Computed values

orthorhombic CuPtY in #63; r²SCAN; density: 10.34 g/cm³; energy above competing phases: 41 meV/atom; cohesive energy: 5.43 eV/atom; states at Fermi level: 0.45 per eV per atom
popovite (As2Cu5O10); HSE; energy of formation: -0.97 eV/atom